DFT results

We ran r2SCAN on the As<sub>Ga</sub>–Be<sub>Ga</sub> pair in zincblende GaAs [F-43m] (charge state +1, Cs symmetry) and found that its mean Be–As distance over 4 neighbors of the defect Be atom in a 64-site cell with one k-point is 2.296 Å and its net integrated spin magnetization is 0 μB.